Computed values

compound & space group & system & functional & remark & result \\
\hline
Cu3Au-type Pt$_{3}$Sn & - & silicon on the tin site (Si$_\text{Sn}$), Si doping level: 25% & HSE06 & - & density of states within about 0.4 eV of the Fermi level 0.180 states/eV per atom \\
PbZnSeTe & - & indium on the lead site (In$_\text{Pb}$) in a sheet, 1 out of 9 & GGA-PBEsol & doubtful & work function 5.30 eV \\
Ti$_{2}$PdSi$_{2}$ & P4/mbm & neutral silicon antisite on the titanium site (Si$_\text{Ti}$), 30-atom supercell, referenced to the pure elements & GGA-PBEsol & - & formation energy 3.01 eV \\
L12 TiAl$_{3}$ & - & ruthenium on the titanium site (Ru$_\text{Ti}$), Ru doping level: 25% & r²SCAN & - & mean distance from the doped site to its 12 nearest neighbours 2.856 Å; change in volume per atom 0.444 % \\
YPdAuAg & I-4m2 & - & SevenNet-0 (machine-learned potential) & doubtful: it relaxed to a cell whose proportions differ from the given one's by over 8% & bulk modulus 88 GPa \\
La$_{3}$AuAl$_{3}$ & C2/m & neutral lanthanum vacancy (V$_\text{La}$) (next to 5 Al, 4 Au and 2 La), calculated in a cell of 42 atoms & GGA-PBEsol & - & mean outward shift of the defect site's first shell of neighbours -0.103 Å; largest shift of a host atom 0.457 Å \\
Ca2PtGe3 & P6/mmm & Ga substituting for Ge, 1 in 12 & HSE06 & - & density of states within about 0.4 eV of the Fermi level 0.248 states/eV per atom \\
V3Mo2Rh & P4/mmm & - & MACE-MPA-0 (machine-learned potential) & - & bulk modulus 252 GPa \\
stannite Cu$_{2}$CdSiTe$_{4}$ & - & beryllium on the copper site (Be$_\text{Cu}$), 1 out of 8 & SevenNet-0+D3(BJ) (machine-learned potential) & - & substitution energy -0.27 eV \\
MgLaPd$_{2}$Al(100) slab & P4/nmm & film thickness 10.7 Å & WC & - & work function 3.10 eV \\
RuPSe(010) slab & P2$_{1}$/c & film thickness 5.9 Å & r²SCAN & - & ionization potential 5.06 eV \\
ScInAl2N4 & P3m1 & - & r²SCAN & - & lattice constant a 3.310 Å; lattice constant c 10.69 Å \\
FePtNi & - & (100) slab, thickness: approx. 8 Å, indexing: ordered cell, substitution: Pd for outermost Fe & GGA-PBEsol & - & density of states within about 0.2 eV of the Fermi level 1.023 states/eV per atom; spin polarisation near the Fermi level -40.99 %; largest spin moment on one atom 3.002 μB \\
Ni$_{2}$BiS & Pmma & - & rev-vdW-DF2 & - & density of states within about 0.2 eV of the Fermi level 0.610 states/eV per atom \\
ZrTi6Sb6 & P6/mmm & Hf substituting for Ti, 1 in 12 & BEEF-vdW & doubtful: it includes the strain energy of another functional's geometry & substitution energy 0.39 eV \\
cubic AuMg3N & Pm-3m, cubic & neutral Au vacancy, simulation box of 40 atoms & r²SCAN & - & mean outward shift of the defect site's first shell of neighbours 0.089 Å; largest shift of a host atom 0.089 Å \\
TiGa$_{6}$ & P6$_{3}$/mmc & - & EV93 & - & density of states within about 0.4 eV of the Fermi level 0.387 states/eV per atom \\
Hf$_{6}$VSb$_{2}$ & P31m & neutral hafnium vacancy (Vac$_\text{Hf}$) (14-fold site), calculated in a cell of 27 atoms & r²SCAN & - & largest shift of a host atom 2.410 Å \\
Ti$_{2}$MnSeS$_{5}$ & Cm & - & HSE06 & - & calculated band gap 0.16 eV \\
Co$_{2}$Pd$_{3}$Mn$_{4}$ & C2/m & - & GGA-PBEsol & - & mean distance from Pd to its 12 nearest neighbours 2.670 Å \\
Mg$_{2}$CdZn$_{2}$Se$_{5}$ & Imm2 & antimony on the selenium site (Sb$_\text{Se}$) (next to 3 Mg and 1 Zn), Sb doping level: 5% & RS-DDH & - & calculated gap between filled and empty levels 1.394 eV; net spin moment of the cell 1 μB; largest spin moment on one atom 0.285 μB \\
Fe$_{5}$Sn & P2/m & - & r²SCAN & - & net magnetic moment 2.14 μB per atom \\
ScNbP(010) slab & Pnma & film thickness 7.1 Å & r²SCAN & - & density of states within about 0.2 eV of the Fermi level 0.761 states/eV per atom \\
NbPd$_{8}$(100) slab & I4/mmm & film thickness 16.5 Å & HSE06 & - & calculated band gap 0.00 eV \\